Calculated properties

Crystal & Symmetry & Functional & Remark & Average DOS within approximately ±0.2 eV of the Fermi level [states/eV per atom] \\
\hline
ZrAu & Pm-3m, no. 221 & DFT-PBEsol & doubtful & 1.330 \\